| compound | case | theory | Bader net charge Q$_{ads}$ [e] | change in surface work function after adsorption [eV] | harmonic ν$_{max}$ of the adsorbate [1/cm] |
|---|---|---|---|---|---|
| CH$_{2}$OH on EtCp-precovered Rh(211) (1.7 EtCp/nm²) | in-plane cell area 1.78 nm² | rev-vdW-DF2 | -0.12 | -0.05 | 3280 |